Simulation summary

Fe₂SeTe (space group P6̄m2, hexagonal) / GGA-PBEsol / net magnetic moment μ 0.83 μB/atom
MoCrSe6 (space group Fm-3m) / GGA-PBE / electronic density of states near the Fermi level (within about 0.2 eV) 1.007 states/eV per atom / spin polarisation in the vicinity of the Fermi level 24.76 % / largest single-site spin moment (m_max) 2.009 Bohr magnetons